## adsorbate-free Cu(111) surface, ordered monolayer of the phosphonic acid C18H39O3P (R-PO(OH)2 → RPO3* + H2, R = octadecyl), 1-molecule cell, 3.64 molecules/nm²
r²SCAN+rVV10 on rev-vdW-DF2 geometries results
remark: this kind of calculation missed its lab check; such changes were mostly too negative
coating-induced work function change: -0.79 eV